Simulation summary

When Sr2Ga3Al (Fmmm) is calculated with DFT-r2SCAN, the Fermi-level DOS projected onto Sr 4d orbitals (per eV per Sr atom) is 0.41, the Fermi-level DOS projected onto Ga 4s orbitals (per eV per Ga atom) is 0.007, the Fermi-level DOS projected onto Ga 4p orbitals (per eV per Ga atom) is 0.40 and the Fermi-level DOS projected onto Al 3p orbitals (per eV per Al atom) is 0.39.

When Pd9Ag2Sb (P4/mmm) is calculated with DFT-r2SCAN, the Fermi-level DOS projected onto Pd 4d orbitals (per eV per Pd atom) is 0.81, the Fermi-level DOS projected onto Ag 4d orbitals (per eV per Ag atom) is 0.057, the Fermi-level DOS projected onto Sb 5s orbitals (per eV per Sb atom) is 0.042 and the Fermi-level DOS projected onto Sb 5p orbitals (per eV per Sb atom) is 0.22.

We ran DFT-r2SCAN on CdO (Pm-3m) and found that its Fermi-level DOS projected onto Cd 4d orbitals (per eV per Cd atom) is 0.005 and its Fermi-level DOS projected onto O 2p orbitals (per eV per O atom) is 0.11.

When Ag3Hf3S8 (R-3m, no. 166) is calculated with DFT-r2SCAN, the Fermi-level DOS projected onto Ag 4d orbitals (per eV per Ag atom) is 0.42, the Fermi-level DOS projected onto Hf 5d orbitals (per eV per Hf atom) is 0.12 and the Fermi-level DOS projected onto S 3p orbitals (per eV per S atom) is 0.45.

When La2Ni4Sn3Sb (P-4m2, no. 115) is calculated with DFT-r2SCAN, the Fermi-level DOS projected onto Sb 5p orbitals (per eV per Sb atom) is 0.21.

When Ni2TaAl (P63/mmc, no. 194) is calculated with DFT-r2SCAN, the Fermi-level DOS projected onto Ni 3d orbitals (per eV per Ni atom) is 0.47, the Fermi-level DOS projected onto Ta 5d orbitals (per eV per Ta atom) is 0.65 and the Fermi-level DOS projected onto Al 3p orbitals (per eV per Al atom) is 0.25.

When Hf4RhPd (Cmmm, no. 65) is calculated with DFT-r2SCAN, the Fermi-level DOS projected onto Hf 5d orbitals (per eV per Hf atom) is 0.60, the Fermi-level DOS projected onto Rh 4d orbitals (per eV per Rh atom) is 0.34 and the Fermi-level DOS projected onto Pd 4d orbitals (per eV per Pd atom) is 0.21.

We ran DFT-r2SCAN on Ti2MnCu (P4/mmm, no. 123) and found that its Fermi-level DOS projected onto Ti 3d orbitals (per eV per Ti atom) is 1.04, its Fermi-level DOS projected onto Mn 3d orbitals (per eV per Mn atom) is 0.46 and its Fermi-level DOS projected onto Cu 3d orbitals (per eV per Cu atom) is 0.24.